Calculated properties

compound	space group	case	method	remark	maximum stable charge state [e]	lowest stable charge state [e]
MgAl2O4 spinel	-	As substitutional on Mg	hybrid DFT (HSE06)	-	3	-1
rutile SnO2	P42/mnm	Re on Sn's site	DD-RSH-CAM	-	3	0.00
MgO	No. 225	Y substitutional on Mg	r2SCAN with HSE06 band edges	a further charge may be stable; this method missed its lab check	1	0.00
diamond cubic Si	No. 227	W interstitial defect	hybrid DFT (HSE06)	a lower state may be missing; this method missed its lab check	1	0.00